According to PBEsol, Ge2Si in Imm2, No. 44 (external pressure of 4 GPa) has a harmonic mean of the directional hole effective masses of 0.135 m_0.
At the PBEsol level, Pb2HfTiO6 (lead hafnium titanium oxide) in I4mm, No. 107 (external pressure of 7.5 GPa) shows a harmonic mean of the directional hole effective masses of 0.457 m_0.